{"formula": "Na₆PdI₈", "sg": "Fm3̄m", "xc": "r²SCAN+rVV10", "largest atomic moment [μB]": 1.01, "magnetisation [T]": 0.00, "lead of parallel spins over the best other order [meV per magnetic atom]": -19.5}